Simulation summary

When N at a vacancy of Pt near Pt on Al's site in cubic PtAl2 [Fm-3m, no. 225] is calculated with r2SCAN (remark: not checked against measurements), the formation energy relative to that of interstitial N next to a vacancy of Al is -0.56 eV.